Calculated properties

r²SCAN run on YCo3O6 (Pnma) finished: density = 6.29 g/cm³, energy above competing phases = 17 meV/atom, cohesive energy = 5.49 eV/atom
r2SCAN+rVV10 run on rhombohedral Cu3TaTe3Se (R3m) finished: density = 6.95 g/cm³, energy above competing phases = 2 meV/atom, cohesive energy = 4.20 eV/atom
r²SCAN run on Mg5Ni5Sb (P3m1) finished: density = 5.42 g/cm³, energy above competing phases = 65 meV/atom, cohesive energy = 3.30 eV/atom, states at Fermi level = 0.43 per eV per atom
r²SCAN run on cubic ZrCo2H4 (Fd-3m) finished: density = 6.66 g/cm³, energy above competing phases = 202 meV/atom, cohesive energy = 3.60 eV/atom, states at Fermi level = 0.31 per eV per atom
r2SCAN+U+rVV10 run on monoclinic MnV5Cl12 (C2/m) finished: density = 3.11 g/cm³, energy above competing phases = 1 meV/atom
r²SCAN run on hexagonal Re6CN (P-6m2) finished: density = 19.25 g/cm³, energy above competing phases = 154 meV/atom, cohesive energy = 7.14 eV/atom, states at Fermi level = 0.47 per eV per atom
r²SCAN run on tetragonal Mn9As3Te4 (I-4m2) finished: density = 5.15 g/cm³, energy above competing phases = 37 meV/atom, cohesive energy = 3.39 eV/atom, states at Fermi level = 0.17 per eV per atom
r2SCAN+rVV10 run on Sr7LaBi6Br2 (Fm-3m) finished: density = 6.03 g/cm³, cohesive energy = 3.55 eV/atom, states at Fermi level = 0.52 per eV per atom
r²SCAN run on orthorhombic In(SeO3)Br (Pnma) finished: density = 4.95 g/cm³, energy above competing phases = 42 meV/atom, cohesive energy = 3.59 eV/atom
r2SCAN+rVV10 run on IrAsS (Pca21) finished: density = 10.21 g/cm³, energy above competing phases = -176 meV/atom, cohesive energy = 5.30 eV/atom; vs experiment: IrAsS (pyrite-type derivative): density 10.23 g/cm³ (298 K, X-ray density)
r2SCAN+rVV10 run on monoclinic TiSeI (P21/c), no spin finished: density = 5.30 g/cm³, cohesive energy = 4.09 eV/atom, states at Fermi level = 0.993 per eV per atom
PBEsol run on orthorhombic yttrium antimonide (Cmcm) finished: density = 6.43 g/cm³, energy above competing phases = 149 meV/atom, states at Fermi level = 0.20 per eV per atom; vs experiment: YSb (Fm-3m): density 5.97 g/cm³ (298 K)
r²SCAN run on rhombohedral PbBi6S4 (R-3m) finished: density = 7.90 g/cm³, energy above competing phases = 34 meV/atom, cohesive energy = 2.86 eV/atom, states at Fermi level = 0.10 per eV per atom
r2SCAN+U run on trigonal Be19CrO20 (P-3m1) finished: density = 3.20 g/cm³, energy above competing phases = 19 meV/atom, states at Fermi level = 0.01 per eV per atom
r²SCAN run on tetragonal Cu2BeSiS4 (I-42m) finished: density = 3.66 g/cm³, cohesive energy = 4.21 eV/atom
r2SCAN+rVV10 run on monoclinic Zn3In8Sn3N14 (P21) finished: density = 6.80 g/cm³, energy above competing phases = 6 meV/atom, cohesive energy = 3.85 eV/atom